{"formula": "K2CoO2F", "sg": "P-3m1", "xc": "PBEsol", "remark": "doubtful", "electron effective mass [mₑ]": 3.80}